Simulation summary

Calculations on the reaction O-H* + MoCl5 → O-MoCl4* + HCl at a full inhibitor layer of iodoethane (bound by EtI + H* → C2H5* + HI; 4.5 per nm²), less one molecule per cell, on a-Al2O3 with a surface OH coverage of 7.2 per nm² (surface cell area 1.11 nm²) with optB88-vdW//r²SCAN+rVV10 (remark: not checked against measurements; one patch of a glass that a learned potential made; the slab has a lower form) yield a transition-state energy (relative to the separated reactants) of -0.10 eV, an activation barrier (from the adsorbed state) of 0.77 eV, a shift of the transition-state energy by the inhibitor (inhibited less uninhibited surface, each at its best site) of 1.13 eV, a reaction energy (from the separated reactants to the adsorbed products) of -1.08 eV and a reaction energy (from the separated reactants to the separated products) of -0.81 eV.